Computed values

| Crystal | Symmetry | Functional | Result |
|---|---|---|---|
| CaIr₄As₁₂ | Im3̄ | r²SCAN | field gradient Vzz (Ca) 0.00 ×10²¹ V/m²; field gradient Vzz (As) -11.0 ×10²¹ V/m²; field gradient's asymmetry (As) 0.45; quadrupole coupling size (As) 82.8 MHz; highest NQR line (As) 42.7 MHz |
| Zr₉Zn₄O₃ | P6₃/mmc | r²SCAN | field gradient Vzz (O) -1.23 ×10²¹ V/m²; field gradient's asymmetry (O) 0.31; quadrupole coupling size (O) 0.761 MHz; highest NQR line (O) 0.224 MHz |
| Ba₃CrTi₂O₉ | C2/m | r2SCAN+U | field gradient Vzz (Cr) -5.99 ×10²¹ V/m²; field gradient's asymmetry (Cr) 0.02; quadrupole coupling size (Cr) 21.7 MHz; highest NQR line (Cr) 10.9 MHz; field gradient Vzz (Ti) -2.06 ×10²¹ V/m²; field gradient's asymmetry (Ti) 0.03 |
| C₉H₁₁ClCuN₆ | Pmn2₁ | r2SCAN+rVV10 | field gradient Vzz (Cu) -9.55 ×10²¹ V/m²; field gradient's asymmetry (Cu) 0.00; quadrupole coupling size (Cu) 50.8 MHz; highest NQR line (Cu) 25.4 MHz; field gradient Vzz (Cl) 1.88 ×10²¹ V/m²; field gradient's asymmetry (Cl) 0.77 |
| Ba₂CuAg | R3m | r2SCAN+rVV10 | field gradient Vzz (Cu) 5.03 ×10²¹ V/m²; field gradient's asymmetry (Cu) 0.00; quadrupole coupling size (Cu) 26.7 MHz; highest NQR line (Cu) 13.4 MHz; field gradient Vzz (Ag) 10.0 ×10²¹ V/m²; field gradient's asymmetry (Ag) 0.00 |
| LiCmMo₂O₈ | I4̄ | r²SCAN | field gradient Vzz (Li) -0.033 ×10²¹ V/m²; field gradient's asymmetry (Li) 0.00; quadrupole coupling size (Li) 0.032 MHz; highest NQR line (Li) 0.016 MHz |
| RbCd₂GaO₄ | I4̄2m | r²SCAN | field gradient Vzz (Ga) -1.30 ×10²¹ V/m²; field gradient's asymmetry (Ga) 0.00; quadrupole coupling size (Ga) 5.39 MHz; highest NQR line (Ga) 2.70 MHz; field gradient Vzz (O) -8.21 ×10²¹ V/m²; field gradient's asymmetry (O) 0.13 |
| CaCu₈Sb₄ | I4/m | r²SCAN | field gradient Vzz (Ca) -1.03 ×10²¹ V/m²; field gradient's asymmetry (Ca) 0.00; quadrupole coupling size (Ca) 1.02 MHz; highest NQR line (Ca) 0.218 MHz; field gradient Vzz (Sb) -5.67 ×10²¹ V/m²; field gradient's asymmetry (Sb) 0.18 |
| Sr₂AgZn | Amm2 | r²SCAN | field gradient Vzz (Ag) 6.23 ×10²¹ V/m²; field gradient's asymmetry (Ag) 0.93; field gradient Vzz (Zn) 2.82 ×10²¹ V/m²; field gradient's asymmetry (Zn) 0.57; quadrupole coupling size (Zn) 8.32 MHz; highest NQR line (Zn) 2.36 MHz |
| ordered PdIn₀.₅Ga₀.₅ | P4/mmm | r²SCAN | field gradient Vzz (Pd) 0.36 ×10²¹ V/m²; field gradient's asymmetry (Pd) 0.00; quadrupole coupling size (Pd) 5.79 MHz; highest NQR line (Pd) 1.74 MHz; field gradient Vzz (In) -3.48 ×10²¹ V/m²; field gradient's asymmetry (In) 0.00 |
| CaAu3Zn2 | Cmcm | r²SCAN | field gradient Vzz (Ca) 1.88 ×10²¹ V/m²; field gradient's asymmetry (Ca) 0.16; quadrupole coupling size (Ca) 1.85 MHz; highest NQR line (Ca) 0.396 MHz; field gradient Vzz (Zn) -3.50 ×10²¹ V/m²; field gradient's asymmetry (Zn) 0.02 |
| RbKZn₂BiAs | P3m1 | r2SCAN+rVV10 | field gradient Vzz (As) -14.0 ×10²¹ V/m²; field gradient's asymmetry (As) 0.00; quadrupole coupling size (As) 105 MHz; highest NQR line (As) 52.5 MHz |
| LaZrSb₃ | Pbcm | r2SCAN+rVV10 | field gradient Vzz (La) -4.68 ×10²¹ V/m²; field gradient's asymmetry (La) 0.05; quadrupole coupling size (La) 23.3 MHz; highest NQR line (La) 4.99 MHz; field gradient Vzz (Zr) -7.41 ×10²¹ V/m²; field gradient's asymmetry (Zr) 0.02 |
| TiS₂ | R3̄m | r2SCAN+rVV10 | field gradient Vzz (Ti) -1.67 ×10²¹ V/m²; field gradient's asymmetry (Ti) 0.00; quadrupole coupling size (Ti) 9.99 MHz; highest NQR line (Ti) 2.14 MHz; field gradient Vzz (S) -1.33 ×10²¹ V/m²; field gradient's asymmetry (S) 0.00 |
| Na2CaZrO4 | P2/m | r²SCAN | field gradient Vzz (Ca) 3.79 ×10²¹ V/m²; field gradient's asymmetry (Ca) 0.53; quadrupole coupling size (Ca) 3.74 MHz; highest NQR line (Ca) 0.778 MHz; field gradient Vzz (Zr) -11.5 ×10²¹ V/m²; field gradient's asymmetry (Zr) 0.84 |
| LaNi2SnSb | P4/nmm | r²SCAN | field gradient Vzz (Sb) 2.53 ×10²¹ V/m²; field gradient's asymmetry (Sb) 0.00; quadrupole coupling size (Sb) 33.3 MHz; highest NQR line (Sb) 9.98 MHz |
| Tl₂HgCl₄ | Pbam | r2SCAN+rVV10 | field gradient Vzz (Tl) 4.26 ×10²¹ V/m²; field gradient's asymmetry (Tl) 0.80 |
| C₁₂H₉Br₂NO₂S | P1̄ | r2SCAN+rVV10 | field gradient Vzz (N) -9.63 ×10²¹ V/m²; field gradient's asymmetry (N) 0.33; quadrupole coupling size (N) 4.76 MHz; highest NQR line (N) 3.96 MHz; field gradient Vzz (S) 5.25 ×10²¹ V/m²; field gradient's asymmetry (S) 0.19 |
| ScPd₃Ga | Cmcm | r²SCAN | field gradient Vzz (Sc) 0.99 ×10²¹ V/m²; field gradient's asymmetry (Sc) 0.30; quadrupole coupling size (Sc) 5.28 MHz; highest NQR line (Sc) 1.12 MHz; field gradient Vzz (Ga) 2.05 ×10²¹ V/m²; field gradient's asymmetry (Ga) 0.32 |
| FeRuAl₂ | P2/m | r²SCAN | field gradient Vzz (Fe) 2.12 ×10²¹ V/m²; field gradient's asymmetry (Fe) 0.80; field gradient Vzz (Ru) 1.47 ×10²¹ V/m²; field gradient's asymmetry (Ru) 0.40; quadrupole coupling size (Ru) 16.3 MHz; highest NQR line (Ru) 4.75 MHz |
| Sr2Rh2Sn | C2/c | r²SCAN | field gradient Vzz (Sr) 7.35 ×10²¹ V/m²; field gradient's asymmetry (Sr) 0.94; quadrupole coupling size (Sr) 54.2 MHz; highest NQR line (Sr) 8.35 MHz; field gradient Vzz (Rh) -3.78 ×10²¹ V/m²; field gradient's asymmetry (Rh) 0.37 |
| Zr4CuSi | P4/mcc | r²SCAN | field gradient Vzz (Zr) 5.82 ×10²¹ V/m²; field gradient's asymmetry (Zr) 0.47; quadrupole coupling size (Zr) 24.8 MHz; highest NQR line (Zr) 7.14 MHz; field gradient Vzz (Cu) 1.81 ×10²¹ V/m²; field gradient's asymmetry (Cu) 0.00 |
| HfTi2NiRh2Al3 | Amm2 | r²SCAN | field gradient Vzz (Hf) 10.4 ×10²¹ V/m²; field gradient's asymmetry (Hf) 0.59; quadrupole coupling size (Hf) 849 MHz; highest NQR line (Hf) 175 MHz; field gradient Vzz (Ti) 2.28 ×10²¹ V/m²; field gradient's asymmetry (Ti) 0.26 |
| Ca₅Zn₂Sn | I4/mcm | r²SCAN | field gradient Vzz (Zn) -2.02 ×10²¹ V/m²; field gradient's asymmetry (Zn) 0.05; quadrupole coupling size (Zn) 5.95 MHz; highest NQR line (Zn) 1.78 MHz; field gradient Vzz (Sn) 2.85 ×10²¹ V/m²; field gradient's asymmetry (Sn) 0.00 |
| Sr₂CaMoO₆ | Fm3̄m | r²SCAN | field gradient Vzz (Sr) 0.00 ×10²¹ V/m²; field gradient Vzz (Ca) 0.00 ×10²¹ V/m²; field gradient Vzz (Mo) 0.00 ×10²¹ V/m²; field gradient Vzz (O) -1.45 ×10²¹ V/m²; field gradient's asymmetry (O) 0.00; quadrupole coupling size (O) 0.896 MHz |
| KAgSnBr₆ | P3̄1c | r2SCAN+rVV10 | field gradient Vzz (Sn) -0.31 ×10²¹ V/m²; field gradient's asymmetry (Sn) 0.00; field gradient Vzz (Br) 36.7 ×10²¹ V/m²; field gradient's asymmetry (Br) 0.36; quadrupole coupling size (Br) 274 MHz; highest NQR line (Br) 140 MHz |
| Ti2MoAu2 | Cmmm | r²SCAN | field gradient Vzz (Ti) 2.29 ×10²¹ V/m²; field gradient's asymmetry (Ti) 0.04; quadrupole coupling size (Ti) 13.7 MHz; highest NQR line (Ti) 2.93 MHz; field gradient Vzz (Mo) 8.58 ×10²¹ V/m²; field gradient's asymmetry (Mo) 0.32 |
| Ba2NiIrIn4 | Amm2 | r²SCAN | field gradient Vzz (Ni) 2.25 ×10²¹ V/m²; field gradient's asymmetry (Ni) 0.68; quadrupole coupling size (Ni) 8.82 MHz; highest NQR line (Ni) 4.74 MHz |
| In₆TeO₁₂ | R3̄ | r²SCAN | field gradient Vzz (In) -14.8 ×10²¹ V/m²; field gradient's asymmetry (In) 0.34; quadrupole coupling size (In) 276 MHz; highest NQR line (In) 45.5 MHz; field gradient Vzz (Te) 1.06 ×10²¹ V/m²; field gradient's asymmetry (Te) 0.00 |
| Ba₂TaSe₂S₂ | I4/mmm | r2SCAN+rVV10 | field gradient Vzz (Ba) 0.11 ×10²¹ V/m²; field gradient's asymmetry (Ba) 0.00; quadrupole coupling size (Ba) 0.620 MHz; highest NQR line (Ba) 0.310 MHz; field gradient Vzz (Ta) 11.2 ×10²¹ V/m²; field gradient's asymmetry (Ta) 0.00 |
| C5H8Cl3MnNO | P21/c | r2SCAN+rVV10 | field gradient Vzz (N) 1.72 ×10²¹ V/m²; field gradient's asymmetry (N) 0.06; quadrupole coupling size (N) 0.849 MHz; highest NQR line (N) 0.649 MHz; field gradient Vzz (Mn) 1.98 ×10²¹ V/m²; field gradient's asymmetry (Mn) 0.48 |
| La3CuAu | Cmcm | r²SCAN | field gradient Vzz (Cu) -1.39 ×10²¹ V/m²; field gradient's asymmetry (Cu) 0.13; quadrupole coupling size (Cu) 7.41 MHz; highest NQR line (Cu) 3.72 MHz |